Computed values

DFT (r2SCAN) gives Ag₇F₄Pd in P2/m, no. 10 a ΔHf of -0.81 eV per atom.
DFT (r2SCAN) predicts that BiGa₄In₁₂P₁₅ in P-4m2, no. 115 has a ΔHf of -0.37 eV per atom.
DFT (r2SCAN) predicts that ClGdO₄W in C2/m, no. 12 has a ΔHf of -2.81 eV per atom.
DFT (r2SCAN) predicts that FeNiSn in Cmcm, no. 63 has a ΔHf of 0.00 eV per atom.
DFT (r2SCAN) predicts that CsKSi₂ in P23, no. 195 has a ΔHf of -0.14 eV per atom.
hybrid DFT (HSE06) gives CaHfO₈P₂ in Pnma, no. 62 a ΔHf of -2.98 eV per atom.
r2SCAN+rVV10 predicts that AuSr in Cmcm, no. 63 has a ΔHf of -0.78 eV per atom.
rev-vdW-DF2 gives AsNaPtS₂ in Cmc2₁, no. 36 a ΔHf of -0.61 eV per atom.
r2SCAN+rVV10 predicts that Ag₂Ca₅Sb in I4/mcm, no. 140 has a ΔHf of -0.52 eV per atom.
DFT (r2SCAN) predicts that Cu₃LiPt₅ in P-31m, no. 162 has a ΔHf of -0.29 eV per atom.
DFT (r2SCAN) gives N₃O₆Ti₇ in P-31m, no. 162 a ΔHf of -2.69 eV per atom.
r2SCAN+rVV10 gives As₂Sr₅Te₂ in Cmcm, no. 63 a ΔHf of -1.61 eV per atom.